| compound | system | method | remark | result |
|---|---|---|---|---|
| hydroxylated α-Al$_2$O$_3$(0001) surface with 15.3 bridging OH groups per nm² | Cl atom (bonded to Mo; accepting an H bond from O) of intact adsorbed MoOCl4, adsorbed at a surface density of 0.73 × 10¹⁴ per cm² | HSE06 ΔSCF on r2SCAN+rVV10 geometries | its lab check passed, but had no case like this; a bond of the surface opens; less sure, as electrons probably drifted into a level that the hole pulls down | Cl 2p3/2 core-electron binding energy (CEBE) from the adsorbate-free substrate's vacuum level on a scale anchored to one measured line 202.38 eV |
| β-Si$_3$N$_4$(10$\bar{1}$0) slab terminated by 4.5 NH$_2$ and 4.5 NH per square nanometer of surface | Cl atom (bonded to Hf; one of 4 alike) of intact adsorbed HfCl4, adsorbed at a surface density of 0.76 × 10¹⁴ per cm² | PBEsol ΔSCF on r2SCAN+rVV10 geometries | its lab check passed, but had no case like this | Cl 2p3/2 core-electron binding energy (CEBE) from the adsorbate-free substrate's vacuum level on a scale anchored to one measured line 202.65 eV |
| pristine Rh(111) | Cl atom (in Cl3Ti; bonded to Ti, and to Rh of the surface; one of 2 alike) of the adsorbed product of the step TiCl4 → TiCl3* + Cl*, adsorbed at a surface density of 1.01 × 10¹⁴ per cm² | RPBE ΔSCF on r2SCAN+rVV10 geometries | its lab check passed, but had no case like this; the product may have lower forms | Cl 2p3/2 core-electron binding energy (CEBE) from E$_F$ on a scale anchored to one measured line 198.59 eV |
| pristine Ru(0001) | Cl atom (in ClSi; bonded to Si) of reacted Si2Cl6 (split into ClSi (on Ru), 3 × Cl (on Ru) and Cl2Si (on Ru)), adsorbed at a surface density of 0.99 × 10¹⁴ per cm² | PBEsol ΔSCF on r2SCAN+rVV10 geometries | its lab check passed, but had no case like this; other products may be lower | Cl 2p3/2 core-electron binding energy (CEBE) from E$_F$ on a scale anchored to one measured line 199.28 eV |
| pristine Al(111) | Cl atom (bonded to 2 Al of the surface) of the adsorbed product of the step MoCl4* → MoCl3* + Cl* (earlier: MoCl5 dissociates at its bond to Cl), adsorbed at a surface density of 0.91 × 10¹⁴ per cm² | PBEsol ΔSCF on r2SCAN+rVV10 geometries | its lab check passed, but had no case like this; the product may have lower forms | Cl 2p3/2 core-electron binding energy (CEBE) from E$_F$ on a scale anchored to one measured line 199.17 eV |
| α-cristobalite SiO$_2$(101) slab with single (Q3) silanols at a coverage of 4.9 nm⁻² | Cl atom (in AlClH2N; bonded to Al) of the adsorbed product of the step O-AlCl2* + NH3 → O-AlCl(NH2)* + HCl (earlier: AlCl3 monomer binds at O-H and loses Cl as HCl), adsorbed at a surface density of 0.61 × 10¹⁴ per cm² | PBEsol ΔSCF on r2SCAN+rVV10 geometries | its lab check passed, but had no case like this; the product may have lower forms | Cl 2p3/2 core-electron binding energy (CEBE) from the adsorbate-free substrate's vacuum level on a scale anchored to one measured line 205.08 eV |
| Mo(110), with half a layer of O in threefold hollows (2×1) | Cl atom (in AlCl2; bonded to Al; Cl-Al 2.08 Å) of reacted AlCl3 (split into AlCl2 (on O) and Cl (on Mo)), coverage 0.89 per nm² | PBEsol ΔSCF on r2SCAN+rVV10 geometries | its lab check passed, but had no case like this; other products may be lower | Cl 2p3/2 core-electron binding energy (CEBE) from E$_F$ on a scale anchored to one measured line 199.16 eV |
| bare a-InGaZnO$_4$ | Cl atom (bonded to Si) of intact adsorbed SiH2Cl2, adsorbed at a surface density of 0.86 × 10¹⁴ per cm² | PBEsol ΔSCF on r2SCAN+rVV10 geometries | its lab check passed, but had no case like this; one small patch, and a learned potential made the glass; at best metastable, as a reacted form is lower | Cl 2p3/2 core-electron binding energy (CEBE) from the adsorbate-free substrate's vacuum level on a scale anchored to one measured line 206.58 eV |
| pristine NiSi(010) in the Pnma setting with b as the smallest lattice parameter | Cl atom (in Cl3MoO; bonded to Mo, and to Ni of the surface; one of 2 alike) of reacted MoOCl4 (split into Cl3MoO (on Ni and Si) and Cl (on Si)), adsorbed at a surface density of 0.89 × 10¹⁴ per cm² | PBEsol ΔSCF on r2SCAN+rVV10 geometries | its lab check passed, but had no case like this; the thin slab distorts; the surface is metastable, as it has a lower form; other products may be lower | Cl 2p3/2 core-electron binding energy (CEBE) from E$_F$ on a scale anchored to one measured line 198.22 eV |
| hydroxylated monoclinic HfO2(-111), with 2.3 terminal OH and 2.3 bridging OH per nm² | Cl atom (bonded to Si; accepting an H bond from O) of intact adsorbed SiCl4, coverage 0.76 per nm² | HSE06 ΔSCF on r2SCAN+rVV10 geometries | its lab check passed, but had no case like this; at best metastable, as a reacted form is lower | Cl 2p3/2 core-electron binding energy (CEBE) from the adsorbate-free substrate's vacuum level on a scale anchored to one measured line 204.21 eV |
| bare Co(0001) | Cl atom (bonded to 3 Co of the surface) of reacted MoO2Cl2 (split into ClMoO2 (on Co) and Cl (on Co)), coverage 1.19 per nm² | r2SCAN ΔSCF on r2SCAN+rVV10 geometries | its lab check passed, but had no case like this; other products may be lower | Cl 2p3/2 core-electron binding energy (CEBE) from E$_F$ on a scale anchored to one measured line 198.57 eV |
| clean (110) surface of NiAl | Cl atom (bonded to Mo) of intact adsorbed MoOCl4, adsorbed at a surface density of 1.08 × 10¹⁴ per cm² | r2SCAN ΔSCF on r2SCAN+rVV10 geometries | its lab check passed, but had no case like this; may be in another magnetic state; at best metastable, as a reacted form is lower; a charge-transfer final state, so the main line may lie higher | Cl 2p3/2 core-electron binding energy (CEBE) from E$_F$ on a scale anchored to one measured line 197.48 eV |
| (2×2)-O_fcc/Ir(111) at θ_O = 0.25 | Cl atom (bonded to Ir of the surface; accepting an H bond from O) of reacted SiHCl3 (split into Cl2Si (on Ir and O), H (on O) and Cl (on Ir)), adsorbed at a surface density of 0.98 × 10¹⁴ per cm² | RPBE ΔSCF on r2SCAN+rVV10 geometries | its lab check passed, but had no case like this; other products may be lower | Cl 2p3/2 core-electron binding energy (CEBE) from E$_F$ on a scale anchored to one measured line 197.42 eV |
| AlN(0001), with three F for every four top Al atoms | Cl atom (bonded to Al of the surface) of reacted AlCl3 (split into AlCl2 (on Al and F) and Cl (on Al)), coverage 1.00 per nm² | r2SCAN ΔSCF on r2SCAN+rVV10 geometries | its lab check passed, but had no case like this; the slab has an unscreened polarization field; the slab's own field lowers the top's lines by roughly 0.55 eV against the substrate's; other products may be lower | Cl 2p3/2 core-electron binding energy (CEBE) from the adsorbate-free substrate's vacuum level on a scale anchored to one measured line 204.55 eV |
| clean (110) surface of RuAl | Cl atom (bonded to Al and 2 Ru of the surface; one of 2 alike) of reacted Cl2 (split into 2 × Cl (on Al and Ru)), adsorbed at a surface density of 1.00 × 10¹⁴ per cm² | r2SCAN ΔSCF on r2SCAN+rVV10 geometries | its lab check passed, but had no case like this; other products may be lower | Cl 2p3/2 core-electron binding energy (CEBE) from E$_F$ on a scale anchored to one measured line 198.94 eV |
| pristine Cu(111) | Cl atom (bonded to Si; one of 2 alike) of intact adsorbed SiH2Cl2, adsorbed at a surface density of 1.14 × 10¹⁴ per cm² | RPBE ΔSCF on r2SCAN+rVV10 geometries | its lab check passed, but had no case like this | Cl 2p3/2 core-electron binding energy (CEBE) from E$_F$ on a scale anchored to one measured line 199.23 eV |
| Si(100)-(2×1) slab with one NH$_2$ at the same end of every dimer in a row and one H at the opposite end | Cl atom (in ClH2Si; bonded to Si) of reacted SiH2Cl2 (split into ClH4NSi (with NH2 from the slab, with no bond to the surface) and Cl (on Si)), adsorbed at a surface density of 0.85 × 10¹⁴ per cm² | r2SCAN ΔSCF on r2SCAN+rVV10 geometries | its lab check passed, but had no case like this; other products may be lower | Cl 2p3/2 core-electron binding energy (CEBE) from the adsorbate-free substrate's vacuum level on a scale anchored to one measured line 203.95 eV |
| dimerized (100) surface of Si$_{0.5}$Ge$_{0.5}$ with (2×1) periodicity and one hydrogen atom adsorbed on each dimer atom | Cl atom (in Cl3Ge; bonded to Ge; one of 3 alike) of reacted GeCl4 (split into Cl3Ge (on Ge) and Cl (on Si)), adsorbed at a surface density of 0.82 × 10¹⁴ per cm² | r2SCAN ΔSCF on r2SCAN+rVV10 geometries | its lab check passed, but had no case like this; one random arrangement of the alloy; other products may be lower | Cl 2p3/2 core-electron binding energy (CEBE) from the adsorbate-free substrate's vacuum level on a scale anchored to one measured line 203.60 eV |
| bare W(110) | Cl atom (in Cl4Ta; bonded to Ta, and to W of the surface; one of 3 alike) of reacted TaCl5 (split into Cl4Ta (on W) and Cl (on W)), coverage 0.88 per nm² | PBEsol ΔSCF on r2SCAN+rVV10 geometries | its lab check passed, but had no case like this; other products may be lower | Cl 2p3/2 core-electron binding energy (CEBE) from E$_F$ on a scale anchored to one measured line 199.01 eV |